Simulation summary

SrZn$_{11}$ [I4$_{1}$/amd], r2SCAN lattice parameters and atomic positions
functional: HSE06 hybrid DFT
average carrier speed at the Fermi level: 9.36 ×10⁵ m/s

K$_{2}$Mg$_{5}$Sn$_{3}$ [I4/mmm], r2SCAN lattice parameters and atomic positions
functional: LAK
average carrier speed at the Fermi level: 3.37 ×10⁵ m/s